[r²SCAN+rVV10] CsRbTeO3 (P-3m1): rigidity modulus = 11 GPa, modulus of elasticity = 28 GPa
[r²SCAN+rVV10] NaAlSi (P4/nmm): rigidity modulus = 29 GPa, modulus of elasticity = 71 GPa
[r2SCAN] CrTi2Te4 (C2/m): rigidity modulus = 33 GPa, modulus of elasticity = 82 GPa
[r2SCAN] KBOC (R3m): rigidity modulus = 37 GPa, modulus of elasticity = 91 GPa
[r2SCAN] GdNiC2 (Amm2): rigidity modulus = 100 GPa, modulus of elasticity = 249 GPa
[r2SCAN] Ti5WSi4 (P4/mnc), ISPIN = 1: rigidity modulus = 117 GPa, modulus of elasticity = 286 GPa
[PBE] TiCrGe (P-62m): rigidity modulus = 69 GPa, modulus of elasticity = 177 GPa
[r2SCAN] Cu3AsS3 (R3c): rigidity modulus = 21 GPa, modulus of elasticity = 56 GPa
[r²SCAN+rVV10] Mg5O4Te (P4/nmm): rigidity modulus = 37 GPa, modulus of elasticity = 91 GPa
[PBE] Ti5SnS4 (R-3m): rigidity modulus = 37 GPa, modulus of elasticity = 100 GPa
[r2SCAN] YIr2Si2 (I4/mmm): rigidity modulus = 115 GPa, modulus of elasticity = 287 GPa
[r2SCAN] KCaGa2Sn2 (P63/mmc): rigidity modulus = 23 GPa, modulus of elasticity = 57 GPa
[r²SCAN+rVV10] Mg8O7(OH)2 (P-1): rigidity modulus = 87 GPa, modulus of elasticity = 215 GPa
[PBE] SrNi5As3 (Cmcm): rigidity modulus = 49 GPa, modulus of elasticity = 129 GPa
[r2SCAN] TiAu2 (I4/mmm), ISPIN = 1: rigidity modulus = 40 GPa, modulus of elasticity = 110 GPa
[r2SCAN] matlockite lead chloride fluoride: rigidity modulus = 21 GPa, modulus of elasticity = 56 GPa